Computed values

- ZrPtSi in Pnma, orthorhombic: r2SCAN root-mean-square displacement of zirconium atoms along a at 298 K 0.057 Å, RMS atomic displacement (Zr, b axis, 298 K) 0.063 Å, rms thermal displacement of Zr atoms parallel to c at 298 K 0.057 Å, root-mean-square displacement of platinum atoms along a at 298 K 0.063 Å, RMS atomic displacement (Pt, b axis, 298 K) 0.062 Å, rms thermal displacement of Pt atoms parallel to c at 298 K 0.062 Å
- Sr2TaO3N in Cmcm, orthorhombic, hole carriers: HSE06 + spin-orbit coupling Seebeck coefficient α for a doping density of 1e+18/cm³ at 300 K 530 μV/K, Seebeck coefficient α for a doping density of 1e+19/cm³ at 300 K 332 μV/K, Seebeck coefficient α for a doping density of 1e+20/cm³ at 300 K 138 μV/K, Seebeck coefficient α for a doping density of 1e+21/cm³ at 300 K 20 μV/K
- Sc5Si3 in P63/mcm, hexagonal, XPS Si 2p signal, reference: silicon, in space group 227: r2SCAN Fermi-level-referenced binding energy (BE) 97.85 eV, core-level shift -0.94 eV, initial-state contribution to the binding energy shift -0.56 eV, core-hole screening contribution to the binding energy shift -0.38 eV
- Mo2Te3Se in P3m1, trigonal: r2SCAN and r2SCAN+rVV10 (remark: signs depend on the cell's orientation) electronic contribution to the electro-optic coefficient r33 2.36 pm/V, electronic contribution to the electro-optic coefficient r51 0.12 pm/V, electronic contribution to the electro-optic coefficient r13 0.05 pm/V, electronic contribution to the electro-optic coefficient r22 0.08 pm/V
- GeO in Pmn21, orthorhombic: r2SCAN+rVV10 and r2SCAN largest longitudinal component of the piezoelectric stress tensor in any direction 0.82 C/m², maximum d_33 over all directions 6.2 pC/N, max. piezo charge constant d (shear mode) 10.9 pC/N, magnitude of d_h 3.1 pC/N, maximum longitudinal g coefficient 50.4 mV m/N, maximum thickness-mode electromechanical coupling coefficient k_t² 3.7 %
- PN2H in P2/c, monoclinic: r2SCAN highest polar LO phonon frequency 3495 cm-1
- zircon-type LuPO4, temp. 600 K: r2SCAN intragrain lattice thermal conductivity along a for a grain size of 100 nm 4.8 W/(m·K), lattice thermal conductivity κ_L of an individual 100 nm crystallite along the b axis 4.8 W/(m·K), κ_L ∥ c (within one 100 nm grain) 6.0 W/(m·K)
- DyMnO3 in Pnma, orthorhombic, temp. 300 K: r2SCAN+U median free path of the heat carriers 34 nm, median speed of heat-carrying phonons 2.9 km s⁻¹, median τ of heat-carrying phonons 12 ps